Simulation summary

beta-silicon nitride, silicon–aluminum complex (SiN–AlSi), energetically preferred configuration in each charge state; r²SCAN (remark: not checked against measurements); relaxation volume (charge +2, Fermi level at the valence band top) 9.7 Å³; relaxation volume (charge +2, Fermi level at the conduction band bottom) 14.4 Å³; slope of the formation energy with tensile biaxial strain in the (001) plane (charge +2, Fermi level at the valence band top) -375 meV/%; slope of the formation energy with tensile strain under uniaxial stress along [100] (charge +2, Fermi level at the valence band top, minimum over orientations) -255 meV/%; slope of the formation energy with tensile strain under uniaxial stress along [100] (charge +2, Fermi level at the valence band top, maximum over orientations) 85 meV/%
rutile tin dioxide (space group P4₂/mnm), rhodium-on-tin substitution (RhSn), energetically preferred configuration in each charge state; r²SCAN (remark: not checked against measurements); relaxation volume (charge -1, Fermi level at the valence band top) -1.7 Å³; relaxation volume (charge -1, Fermi level at the conduction band bottom) -10.3 Å³; slope of the formation energy with tensile biaxial strain in the (001) plane (charge -1, Fermi level at the valence band top) 27 meV/%; slope of the formation energy with tensile strain under uniaxial stress along [100] (charge -1, Fermi level at the valence band top) 5 meV/%
MgO (space group Fm-3m), Ga on Mg's site next to Li on Mg's site, in its lowest form at each charge; HSEsol (remark: not checked against measurements); relaxation volume (charge 0) -2.2 Å³; slope of the formation energy with tensile biaxial strain in the (001) plane (charge 0, minimum over orientations) 30 meV/%; slope of the formation energy with tensile biaxial strain in the (001) plane (charge 0, maximum over orientations) 38 meV/%; slope of the formation energy with tensile strain under uniaxial stress along [110] (charge 0, minimum over orientations) 14 meV/%; slope of the formation energy with tensile strain under uniaxial stress along [110] (charge 0, maximum over orientations) 21 meV/%
zircon (ZrSiO₄), nitrogen–lanthanum complex (NO–LaZr), energetically preferred configuration in each charge state; r²SCAN (remark: the spin is unsure; not checked against measurements); relaxation volume (charge 0) 19.7 Å³
zinc selenide, phosphorus-on-selenium substitution (PSe), energetically preferred configuration in each charge state; HSE (remark: not checked against measurements); relaxation volume (charge 0) -3.5 Å³; slope of the formation energy with tensile biaxial strain in the (001) plane (charge 0) 12 meV/%; slope of the formation energy with tensile strain under uniaxial stress along [110] (charge 0, minimum over orientations) -7 meV/%; slope of the formation energy with tensile strain under uniaxial stress along [110] (charge 0, maximum over orientations) 19 meV/%
4H-silicon carbide, silicon vacancy next to a vanadium-on-silicon substitution, energetically preferred configuration in each charge state; r²SCAN (remark: the spin is unsure; not checked against measurements); relaxation volume (charge -1, Fermi level at the valence band top) 4.6 Å³; relaxation volume (charge -1, Fermi level at the conduction band bottom) 4.2 Å³; slope of the formation energy with tensile biaxial strain in the (001) plane (charge -1, Fermi level at the valence band top) -92 meV/%; slope of the formation energy with tensile strain under uniaxial stress along [100] (charge -1, Fermi level at the valence band top, minimum over orientations) -64 meV/%; slope of the formation energy with tensile strain under uniaxial stress along [100] (charge -1, Fermi level at the valence band top, maximum over orientations) -24 meV/%
gallium arsenide, zinc–gallium complex (ZnGa–GaAs), energetically preferred configuration in each charge state; r²SCAN; relaxation volume (charge 0) 5.8 Å³; slope of the formation energy with tensile biaxial strain in the (001) plane (charge 0, minimum over orientations) -53 meV/%; slope of the formation energy with tensile biaxial strain in the (001) plane (charge 0, maximum over orientations) -18 meV/%; slope of the formation energy with tensile strain under uniaxial stress along [110] (charge 0, minimum over orientations) -71 meV/%; slope of the formation energy with tensile strain under uniaxial stress along [110] (charge 0, maximum over orientations) 19 meV/%
indium phosphide, oxygen–magnesium complex (OP–MgIn), energetically preferred configuration in each charge state; DD-r2SCAN; relaxation volume (charge 0) -26.5 Å³; slope of the formation energy with tensile biaxial strain in the (001) plane (charge 0) 107 meV/%; slope of the formation energy with tensile strain under uniaxial stress along [110] (charge 0, minimum over orientations) 52 meV/%; slope of the formation energy with tensile strain under uniaxial stress along [110] (charge 0, maximum over orientations) 54 meV/%
zircon-type hafnium silicate, titanium–lanthanum complex (TiHf–LaHf), energetically preferred configuration in each charge state; DD-r2SCAN (remark: not checked against measurements); relaxation volume (charge +1, Fermi level at the valence band top) 12.5 Å³; relaxation volume (charge +1, Fermi level at the conduction band bottom) 16.4 Å³
sinoite (disilicon dinitride oxide), oxygen–boron complex (ON–BSi), energetically preferred configuration in each charge state; r²SCAN (remark: not checked against measurements); relaxation volume (charge 0) -6.6 Å³; slope of the formation energy with tensile biaxial strain in the (001) plane (charge 0) 74 meV/%; slope of the formation energy with tensile strain under uniaxial stress along [100] (charge 0) 39 meV/%
zinc-blende GaP (space group F-43m), Rh on Ga's site, in its lowest form at each charge; DD-r2SCAN (remark: not checked against measurements); relaxation volume (charge +1, Fermi level at the valence band top) -3.3 Å³; relaxation volume (charge +1, Fermi level at the conduction band bottom) -6.1 Å³; slope of the formation energy with tensile biaxial strain in the (001) plane (charge +1, Fermi level at the valence band top, minimum over orientations) -16 meV/%; slope of the formation energy with tensile biaxial strain in the (001) plane (charge +1, Fermi level at the valence band top, maximum over orientations) 40 meV/%; slope of the formation energy with tensile strain under uniaxial stress along [110] (charge +1, Fermi level at the valence band top, minimum over orientations) -44 meV/%; slope of the formation energy with tensile strain under uniaxial stress along [110] (charge +1, Fermi level at the valence band top, maximum over orientations) 28 meV/%
monoclinic zirconia, manganese interstitial (Mnᵢ), at the global minimum of its migration energy profile; HSE (remark: a rival form or path lies close; not checked against measurements); relaxation volume (charge +2, Fermi level at the valence band top) 7.2 Å³; relaxation volume (charge +2, Fermi level at the conduction band bottom) 6.1 Å³